Simulation summary

[transition-state theory on PBEsol with r2SCAN+rVV10's prefactor] a single Mo adatom on Cu(100) with Ge in a quarter of its top layer (remark: not checked against measurements; the adatom is metastable, as it's lower once it enters or rearranges the surface; the added element's arrangement is assumed; the prefactor is assumed, and may be tenfold off): Γex per path for adatom exchange with a surface atom at 25 °C = 7.5e+07 s⁻¹, Γex per path for adatom exchange with a surface atom at 100 °C = 6.4e+08 s⁻¹, Γex per path for adatom exchange with a surface atom at 250 °C = 7.3e+09 s⁻¹, Γex per path for adatom exchange with a surface atom at 400 °C = 2.8e+10 s⁻¹